Simulation summary

- ZrScNi₇ (space group Cm): r²SCAN density 8.035 g/cm3, avg. NN distance r_NN 2.443 Å, cell parameter a 4.647 Å, b lattice parameter 8.125 Å, cell length c 6.216 Å, cell angle beta (conventional cell) 105.5 degrees